compound	symmetry	case	functional	remark	log₁₀(N_vac/N_host) for a trapped O fraction of 0.5 at T = 100 °C	log₁₀(N_vac/N_host) for a trapped O fraction of 0.5 at T = 400 °C	log₁₀(N_vac/N_host) for a trapped O fraction of 0.5 at T = 800 °C
niobium disilicide	P6222	O trapped at a vacancy of Nb	PBEsol on rescaled r2SCAN geometries	not checked against measurements	-22.7	-12.9	-8.4
NbB2	P6/mmm	O trapped at a vacancy of Nb	PBEsol on rescaled r2SCAN geometries	not checked against measurements; the real crystal is probably full of vacancies, unlike this ideal one	-21.3	-12.2	-8.0